theta-alumina [C2/m, monoclinic], Mg-on-Al substitution complexed with a H interstitial defect, charge -1, spin 1/2, on the Al site with 6 O at a mean 1.93 Å, about C1 symmetry, nucleus: O with 3 Al at 1.79 to 1.95 Å and 1 Mg at 2.07 Å, 2.3 Å from the atom with the most spin by HSE (remark: this charge is never the stable one) -> smallest-magnitude principal value of the ¹⁷O hyperfine tensor -24.9 MHz, ¹⁷O HFC principal value A_ii (second largest in magnitude) -25.0 MHz, ¹⁷O principal hyperfine coupling constant (largest in magnitude) -41.4 MHz, core spin-polarisation contribution to A_iso(¹⁷O) 3.78 MHz
monoclinic ZrO2 [P21/c], Au on Zr's site, charge -2, spin 1/2, about C1 symmetry, nucleus: O with 1 Au at 2.09 Å and 3 Zr at 2.09 to 2.24 Å, 2.09 Å from the atom with the most spin by HSE -> smallest-magnitude principal value of the ¹⁷O hyperfine tensor -36.7 MHz, ¹⁷O HFC principal value A_ii (second largest in magnitude) -36.9 MHz, ¹⁷O principal hyperfine coupling constant (largest in magnitude) -74.7 MHz, core spin-polarisation contribution to A_iso(¹⁷O) 9.85 MHz
rock salt magnesium oxide, Sc-on-Mg substitution complexed with a Sc-on-Mg substitution, charge 0, spin 1, about D2h symmetry, nucleus: O with 6 Mg at 2.08 to 2.11 Å, 4.67 Å from the atom with the most spin, mean of 4 alike by HSE -> smallest-magnitude principal value of the ¹⁷O hyperfine tensor -0.30 MHz, ¹⁷O HFC principal value A_ii (second largest in magnitude) -0.31 MHz, ¹⁷O principal hyperfine coupling constant (largest in magnitude) -0.65 MHz, core spin-polarisation contribution to A_iso(¹⁷O) 0.01 MHz
monoclinic hafnium oxide [P21/c, monoclinic], Mg-on-Hf substitution complexed with a S-on-O substitution, charge +1, spin 1/2, on the O site with 3 Hf at a mean 2.08 Å, about C1 symmetry, nucleus: O with 3 Hf at 2.06 to 2.16 Å, 2.57 Å from the atom with the most spin by HSE (remark: this charge is never the stable one) -> smallest-magnitude principal value of the ¹⁷O hyperfine tensor -12.8 MHz, ¹⁷O HFC principal value A_ii (second largest in magnitude) -12.9 MHz, ¹⁷O principal hyperfine coupling constant (largest in magnitude) -56.0 MHz, core spin-polarisation contribution to A_iso(¹⁷O) 11.9 MHz